DFT results

Calculations on Ca3YTe4 (Cmmm, No. 65) with HSE06 yield a DOS near E_F (about ±0.2 eV) of 0.245 states/eV per atom.
Calculations on Ti2C (P-3m1) with TPSS yield a DOS near E_F (about ±0.2 eV) of 0.789 states/eV per atom and a Fermi velocity averaged over the Fermi surface of 2.443 10⁵ m/s.
With PBEsol, we obtain for RhNiZnGa (F-43m, No. 216) (ε_biax = +2.4% in the (110) plane) a DOS near E_F (about ±0.2 eV) of 0.481 states/eV per atom, a Fermi velocity averaged over the Fermi surface of 4.701 10⁵ m/s, a strain energy E_s of 10.76 meV/atom and an average in-plane stress (σ_xx + σ_yy)/2 (tensile > 0) of 5.626 GPa.
With HSE06, we obtain for MgCdSTe (Amm2, No. 38) a DOS near E_F (about ±0.2 eV) of 0.067 states/eV per atom.
With WC, we obtain for Sr2Zn4GeSi3 (P-4m2, No. 115) a DOS near E_F (about ±0.2 eV) of 0.186 states/eV per atom.
Calculations on CdGa3 (Cmmm, No. 65) with r2SCAN+D4 yield a DOS near E_F (about ±0.2 eV) of 0.342 states/eV per atom.
Calculations on AgCu2Sn5 (Cm, No. 8) with r2SCAN+SOC yield a DOS near E_F (about ±0.2 eV) of 0.377 states/eV per atom.
Calculations on BaTi2TlO6 (Cm, No. 8) with MS-PBEl yield a DOS near E_F (about ±0.2 eV) of 0.447 states/eV per atom.
With HSE06, we obtain for CrVNbN3 (I4mm, No. 107) (in the CrTiNbN3 lattice) (remark: doubtful) a DOS near E_F (about ±0.2 eV) of 0.243 states/eV per atom, a spin polarization near the Fermi level of 16.29 % and a maximum site-projected spin moment of 2.937 μB.
With LDA, we obtain for Ba2PtCuSb2 (P-6m2, No. 187) (ε_biax = -3% in the (0001) plane) a DOS near E_F (about ±0.2 eV) of 0.351 states/eV per atom.
With HSE12s, we obtain for Pd5Cu4 (I4/mmm) a DOS near E_F (about ±0.2 eV) of 0.297 states/eV per atom.
Calculations on VCu2Ge (I4/mmm, No. 139) ([110] axis strained uniaxially by -2%) with MS-PBEl yield a DOS near E_F (about ±0.2 eV) of 0.838 states/eV per atom and a Fermi velocity averaged over the Fermi surface of 3.464 10⁵ m/s.
Calculations on MgPd4Ag4 (I4/mmm, No. 139) (ε_biax = -1.5% in the (110) plane) with r2SCAN yield a DOS near E_F (about ±0.2 eV) of 0.318 states/eV per atom, a strain energy E_s of 2.832 meV/atom and an average in-plane stress (σ_xx + σ_yy)/2 (tensile > 0) of -2.042 GPa.
With TM, we obtain for TiCrP (P-62m, No. 189) a DOS near E_F (about ±0.2 eV) of 0.548 states/eV per atom.
With r2SCAN, we obtain for InLaS2 (R-3m, No. 166) a DOS near E_F (about ±0.2 eV) of 0.380 states/eV per atom and a Fermi velocity averaged over the Fermi surface of 5.155 10⁵ m/s.
Calculations on Sn2SeTe (Pmn21, No. 31) (in the Ge2SeTe lattice) with vdW-DF3-opt1 yield a DOS near E_F (about ±0.2 eV) of 0.088 states/eV per atom.
Calculations on tungsten(IV) oxide (I41/amd, No. 141) with LDA yield a DOS near E_F (about ±0.2 eV) of 0.264 states/eV per atom and a ΔE relative to the rutile structure of 114.8 meV/atom.
With r2SCAN+D3(BJ)+SOC, we obtain for Au4CuBi4 (I-42m) (at 6 GPa) a DOS near E_F (about ±0.2 eV) of 0.410 states/eV per atom.
With AM05, we obtain for Ni3N2 (R-3c, No. 167) (in the Cr3N2 lattice) a DOS near E_F (about ±0.2 eV) of 1.135 states/eV per atom.
Calculations on cubic perovskite BaNbO3 (ε_biax = +2% in the (110) plane) with PBEsol yield a DOS near E_F (about ±0.2 eV) of 0.252 states/eV per atom, a strain energy E_s of 9.833 meV/atom and an average in-plane stress (σ_xx + σ_yy)/2 (tensile > 0) of 6.021 GPa.
With HSEsol, we obtain for TiRh (P4/mmm) (-1% biaxial strain in the (001) plane) a DOS near E_F (about ±0.2 eV) of 0.734 states/eV per atom and a Fermi velocity averaged over the Fermi surface of 5.755 10⁵ m/s.
Calculations on AlTi4W5 (P4/mmm, No. 123) with HSE06 yield a DOS near E_F (about ±0.2 eV) of 0.798 states/eV per atom, a C12 of 136.2 GPa and a C44 of 42.42 GPa.
With BLYP, we obtain for WC (Fm-3m) (on the lattice of TaC) a DOS near E_F (about ±0.2 eV) of 0.629 states/eV per atom.
With r2SCAN+rVV10, we obtain for cubic Laves phase ZrCr2 a DOS near E_F (about ±0.2 eV) of 0.612 states/eV per atom.